Calculated properties

Compound & Space group & Case & Method & Vacuum work function [eV] \\
\hline
HfCuGe$_{2}$ & P4/nmm & (101) face, 3.5 Å slab & rev-vdW-DF2 & 4.6 \\
Au$_{2}$CuSn$_{4}$ & C2/m & (001) face, 17.6 Å slab & HSE06 hybrid DFT & 4.4 \\
Pd$_{5}$Se & C2/m & (100) face, 11.5 Å slab & HSE06 hybrid DFT & 4.8 \\
Fe$_{2}$Pt$_{3}$ & Fdd2 & (100) face, 4.6 Å slab & HSEsol & 5.4 \\